Calculated properties

Within HISS, orthorhombic V-Ru compound VRu [Cmmm] (remark: without LO-TO splitting) is found to have a highest zone-center phonon of 291 cm⁻¹.
SrNiLiGa [R3m] was studied in PET-OMat-S (machine-learned potential) (remark: without LO-TO splitting), where its highest zone-center phonon equals 400 cm⁻¹.
Within DFT (r2SCAN), tetragonal Ru-Rh-Ga compound RuRh4Ga5 [P4/mmm] (on the lattice of RuRh4Al5) (remark: without LO-TO splitting) is found to have a highest zone-center phonon of 263 cm⁻¹.
Within MACE-MPA-0 (machine-learned potential), HfPtPdCu [I-4m2] (+1.6% biaxial strain in the (001) plane) (remark: without LO-TO splitting) is found to have a highest zone-center phonon of 163 cm⁻¹.
Within DFT (PBEsol), rhombohedral Ni-Au-In compound NiAu2In4 [R-3m] (remark: without LO-TO splitting) is found to have a highest zone-center phonon of 226 cm⁻¹.
trigonal La-Sc-Ni-Sn compound LaScNi2Sn2 [P-3m1] (at 2 GPa) was studied in HISS (remark: without LO-TO splitting), where its highest zone-center phonon equals 249 cm⁻¹.
Within DFT (PBEsol), tetragonal gallium(III) selenide (Ga2Se3) [I41md] (+2.4% biaxial strain in the (001) plane) (remark: without LO-TO splitting) is found to have a highest zone-center phonon of 293 cm⁻¹.
Hg4SSeTe2 [R3m] was studied in DFT (r2SCAN) (remark: without LO-TO splitting), where its highest zone-center phonon equals 236 cm⁻¹.
Within DFT (PBEsol), trigonal BaMgAu2V2O8 [P-3] (remark: without LO-TO splitting) is found to have a highest zone-center phonon of 870 cm⁻¹.
tetragonal silver thallium sulfide AgTlS2 [P-4m2] was studied in DFT (PBEsol) (remark: without LO-TO splitting), where its highest zone-center phonon equals 255 cm⁻¹.
Within EAM (force field), cubic W-Mo-Ni-Al compound WMoNiAl [F-43m] (remark: without LO-TO splitting) is found to have a highest zone-center phonon of 268 cm⁻¹.
tetragonal LaRh2Si2C [I4/mmm] (on the lattice of LaRh2Si2N) was studied in hybrid DFT (HSE06) (remark: without LO-TO splitting), where its highest zone-center phonon equals 1137 cm⁻¹.
tetragonal ruthenium dioxide (RuO2) [P42/mnm] (+3% biaxial strain in the (110) plane) was studied in hybrid DFT (HSE06) (remark: without LO-TO splitting), where its highest zone-center phonon equals 711 cm⁻¹. Measurements on unstrained RuO2 (rutile, P42/mnm) find a highest zone-centre phonon of 716 cm⁻¹ (single crystal, B2g, highest of Raman-active modes only, Raman scattering).
tetragonal Na2KPS4 [I-42m] (on the lattice of Na2TlPS4) was studied in SG4 (remark: without LO-TO splitting), where its highest zone-center phonon equals 536 cm⁻¹.
Within DFT (PBEsol), Be3HgTe4 [P-43m] (remark: without LO-TO splitting) is found to have a highest zone-center phonon of 474 cm⁻¹.
ZrTiNi2Ge4 [P4mm] (at 10 GPa) was studied in MACE-MPA-0 (machine-learned potential) (remark: without LO-TO splitting), where its highest zone-center phonon equals 295 cm⁻¹.
Zr2PbGeS6Se2 [Cm] (at 3 GPa) was studied in PET-OMat-S+D3(BJ) (machine-learned potential) (remark: without LO-TO splitting), where its highest zone-center phonon equals 506 cm⁻¹.
Within DFT (r2SCAN), tetragonal Rb2Ca2SbBi [P4mm] (+1.5% uniaxial strain along [100]) (remark: without LO-TO splitting) is found to have a highest zone-center phonon of 193 cm⁻¹.
tetragonal NiCo2GeSi2 [P4mm] was studied in DFT (PBEsol) (remark: without LO-TO splitting), where its highest zone-center phonon equals 371 cm⁻¹.
Within DFT (r2SCAN), TiSe [P-6m2] (remark: without LO-TO splitting) is found to have a highest zone-center phonon of 286 cm⁻¹.
Within hybrid DFT (HSE06), tetragonal Cs4RbCuO2Te [P4/mmm] (+2.25% shear strain between [110] and [001]) (remark: without LO-TO splitting) is found to have a highest zone-center phonon of 603 cm⁻¹.
rhombohedral cesium beryllium antimonide Cs4BeSb2 [R-3m] was studied in BEEF-vdW (remark: without LO-TO splitting), where its highest zone-center phonon equals 669 cm⁻¹.
Within DFT (PBEsol), trigonal In-Ga-Bi compound InGa5Bi6 [P3m1] (-1% biaxial strain in the (0001) plane) (remark: without LO-TO splitting) is found to have a highest zone-center phonon of 177 cm⁻¹.
rhombohedral Ge5Si3 [R3m] (+2.4% uniaxial strain along [11-20]) was studied in PET-OMAD-S (machine-learned potential) (remark: without LO-TO splitting), where its highest zone-center phonon equals 393 cm⁻¹.